Computed values

formula, symmetry, system, theory, remark, result
TaS2, R-3m, -, PBE+D3(BJ), -, density of electronic states g(E) within roughly 0.2 eV on either side of the Fermi level 0.478 states/eV per atom
D022 VAl3, I4/mmm, "(100) surface, 9.4 Å thick", DFT (PBEsol), -, density of electronic states g(E) within roughly 0.2 eV on either side of the Fermi level 0.639 states/eV per atom
cubic Cu, Fm-3m, "(001) surface, 16.3 Å thick", rVV10, -, density of electronic states g(E) within roughly 0.2 eV on either side of the Fermi level 0.310 states/eV per atom
tetragonal Fe2CoNi, P4/mmm, "(110) surface, 4.0 Å thick", BLYP, "doubtful: the cells may differ in a second way, such as a distortion that only some of them made, so their differences needn't come from the stated change", density of electronic states g(E) within roughly 0.2 eV on either side of the Fermi level 0.795 states/eV per atom; spin polarization near E_F -59.55 %; maximum atom-resolved spin moment 2.903 μB